Simulation summary

[r2SCAN] Cu₁₆MnGa₁₅Se₂₄S₈ in P1: shear modulus = 31 GPa, Young's modulus = 81 GPa
[HSE06] Cd8Zn3PdTe12 in P1: calculated electronic band gap = 0.56 eV